crystal & symmetry & case & method & remark & result \\
\hline
cubic C (carbon) & Fd-3m & Ti hopping between interstitial positions, path: the lowest for long-range travel, charge 0 & HSE06 & the same calculation in r2SCAN missed its lab check & ΔVm (> 0 if the migration barrier rises under compression) 0.1 Å3; rate of change of the diffusion barrier with equibiaxial tensile strain in the (001) plane -6 meV/%; minimum strain derivative of the migration barrier over orientations, uniaxial stress along [110] (tensile strain positive) -261 meV/%; highest change in migration barrier per unit tensile strain over all orientations, uniaxial stress along [110] 255 meV/% \\
diamond cubic silicon & - & Va_Si-mediated Ga_Si diffusion, path: the lowest for long-range travel, charge -1 & HSE06 & the same calculation in r2SCAN missed its lab check & ΔVm (> 0 if the migration barrier rises under compression) -14.0 Å3; rate of change of the diffusion barrier with equibiaxial tensile strain in the (001) plane, lowest value over orientations 106 meV/%; maximum ∂Em/∂ε_biax over orientations, (001) plane, tensile strain positive 111 meV/%; minimum strain derivative of the migration barrier over orientations, uniaxial stress along [110] (tensile strain positive) -18 meV/%; highest change in migration barrier per unit tensile strain over all orientations, uniaxial stress along [110] 122 meV/% \\
HfO2 & Pca21 & S migration by the vacancy mechanism, path: the lowest for long-range travel along one line, on O's site, paired with a vacancy of O, charge +2 & HSE06 & a rival form or path lies close; not checked against measurements & ΔVm (> 0 if the migration barrier rises under compression) 5.4 Å3; rate of change of the diffusion barrier with equibiaxial tensile strain in the (001) plane -198 meV/%; strain coefficient of the migration energy under uniaxial tension along [100] -95 meV/% \\
cubic Al (aluminum) & Fm-3m & H hopping between interstitial positions, path: the lowest for long-range travel & r2SCAN & a rival form or path lies close; the same calculation in PBEsol missed its lab check & ΔVm (> 0 if the migration barrier rises under compression) 0.4 Å3; rate of change of the diffusion barrier with equibiaxial tensile strain in the (111) plane, lowest value over orientations -12 meV/%; maximum ∂Em/∂ε_biax over orientations, (111) plane, tensile strain positive 1 meV/%; strain coefficient of the migration energy under uniaxial tension along [100] -1 meV/% \\
hexagonal germanium oxide & - & Va_O-mediated Cl_O diffusion, path: the lowest for long-range travel along one line, charge +1 & r2SCAN & a rival form or path lies close; not checked against measurements & ΔVm (> 0 if the migration barrier rises under compression) -0.7 Å3; rate of change of the diffusion barrier with equibiaxial tensile strain in the (001) plane -17 meV/%; minimum strain derivative of the migration barrier over orientations, uniaxial stress along [100] (tensile strain positive) -13 meV/%; highest change in migration barrier per unit tensile strain over all orientations, uniaxial stress along [100] 9 meV/% \\
face-centered cubic iridium & - & Va_Ir-mediated Cu_Ir diffusion, path: the lowest for long-range travel & RPBE & a rival form or path lies close; the same calculation in PBEsol missed its lab check & ΔVm (> 0 if the migration barrier rises under compression) 2.3 Å3; rate of change of the diffusion barrier with equibiaxial tensile strain in the (111) plane, lowest value over orientations -118 meV/%; maximum ∂Em/∂ε_biax over orientations, (111) plane, tensile strain positive -47 meV/%; minimum strain derivative of the migration barrier over orientations, uniaxial stress along [100] (tensile strain positive) -133 meV/%; highest change in migration barrier per unit tensile strain over all orientations, uniaxial stress along [100] 34 meV/% \\
cubic gallium(III) arsenide & - & Va_As-mediated N_As diffusion, path: the lowest for long-range travel, charge +1 & HSE06 & a rival form or path lies close; the same calculation in r2SCAN missed its lab check & ΔVm (> 0 if the migration barrier rises under compression) 9.4 Å3; rate of change of the diffusion barrier with equibiaxial tensile strain in the (001) plane, lowest value over orientations -78 meV/%; maximum ∂Em/∂ε_biax over orientations, (001) plane, tensile strain positive -2 meV/%; minimum strain derivative of the migration barrier over orientations, uniaxial stress along [110] (tensile strain positive) -96 meV/%; highest change in migration barrier per unit tensile strain over all orientations, uniaxial stress along [110] 53 meV/% \\
alpha-germanium & - & Al hopping between interstitial positions, path: the lowest for long-range travel, charge +1 & HSE06 & the same calculation in r2SCAN missed its lab check & ΔVm (> 0 if the migration barrier rises under compression) 3.7 Å3; rate of change of the diffusion barrier with equibiaxial tensile strain in the (001) plane -22 meV/%; minimum strain derivative of the migration barrier over orientations, uniaxial stress along [110] (tensile strain positive) -37 meV/%; highest change in migration barrier per unit tensile strain over all orientations, uniaxial stress along [110] 15 meV/% \\
cubic Cu2O (dicopper oxide) & Pn-3m & Sn hopping between interstitial positions, path: the lowest for long-range travel, charge +2 & PBEsol & a rival form or path lies close; not checked against measurements & ΔVm (> 0 if the migration barrier rises under compression) -9.2 Å3; rate of change of the diffusion barrier with equibiaxial tensile strain in the (001) plane, lowest value over orientations -56 meV/%; maximum ∂Em/∂ε_biax over orientations, (001) plane, tensile strain positive 64 meV/%; minimum strain derivative of the migration barrier over orientations, uniaxial stress along [110] (tensile strain positive) -68 meV/%; highest change in migration barrier per unit tensile strain over all orientations, uniaxial stress along [110] 51 meV/% \\
monoclinic zirconium oxide & - & Sn hopping between interstitial positions, path: the lowest for long-range travel along one line, charge 0 & PBEsol & a rival form or path lies close; not checked against measurements & ΔVm (> 0 if the migration barrier rises under compression) 9.0 Å3; rate of change of the diffusion barrier with equibiaxial tensile strain in the (001) plane -150 meV/%; strain coefficient of the migration energy under uniaxial tension along [100] -60 meV/% \\
HfZrO4 & Pc & Pd migration by the interstitial mechanism, an ordered alloy, path: the lowest for long-range travel along one line, charge 0 & HSE06 & a rival form or path lies close; not checked against measurements & ΔVm (> 0 if the migration barrier rises under compression) 4.0 Å3; rate of change of the diffusion barrier with equibiaxial tensile strain in the (001) plane -167 meV/%; strain coefficient of the migration energy under uniaxial tension along [100] -74 meV/% \\
wurtzite ZnO & P63mc & Na migration by the interstitial mechanism, path: the lowest for long-range travel within one plane, charge +1 & PBEsol & a rival form or path lies close; not checked against measurements & ΔVm (> 0 if the migration barrier rises under compression) 5.1 Å3; rate of change of the diffusion barrier with equibiaxial tensile strain in the (001) plane 76 meV/%; minimum strain derivative of the migration barrier over orientations, uniaxial stress along [100] (tensile strain positive) 20 meV/%; highest change in migration barrier per unit tensile strain over all orientations, uniaxial stress along [100] 20 meV/% \\